First-principles data

[PBEsol] SrIn₄ in I4/mmm, tetragonal (remark: without LO-TO splitting): top optical phonon = 179 cm-1
[r2SCAN] Ca₂N₂H in C2/c, monoclinic, in the Ba₂N₂H lattice (remark: without LO-TO splitting): top optical phonon = 1179 cm-1
[r2SCAN] PbZn₃Se₄ in P4̄3m, cubic, in the PbZn₃S₄ lattice (remark: without LO-TO splitting): top optical phonon = 250 cm-1
[AM05] LiNi2Si in Fm-3m (remark: without LO-TO splitting): top optical phonon = 525 cm-1
[EAM (force field)] Ti₆MoWCo₄ in I4/mmm, tetragonal (remark: without LO-TO splitting): top optical phonon = 296 cm-1
[r2SCAN] Zr₄AgGa in I422, tetragonal, -2.4% uniaxial strain parallel to [100] (remark: without LO-TO splitting): top optical phonon = 246 cm-1
[r2SCAN] CuIn₂PSe₂ in I4̄m2, tetragonal, at p = 8 GPa (remark: without LO-TO splitting): top optical phonon = 354 cm-1
[PBEsol] NaMgAsO4 in I-4, at 20 GPa (remark: without LO-TO splitting): top optical phonon = 868 cm-1
[r2SCAN] Ba4Zn in I4/m (remark: without LO-TO splitting): top optical phonon = 97 cm-1
[PET-OMat-S+D3(BJ) (machine-learned potential)] LiTaOsSi in F4̄3m, cubic (remark: without LO-TO splitting): top optical phonon = 465 cm-1
[SevenNet-0 (machine-learned potential)] CaAuCuGe₂ in I4̄m2, tetragonal (remark: without LO-TO splitting): top optical phonon = 206 cm-1
[MACE-MPA-0+D3(BJ) (machine-learned potential)] silver aluminium selenide in P3m1, trigonal (remark: without LO-TO splitting): top optical phonon = 329 cm-1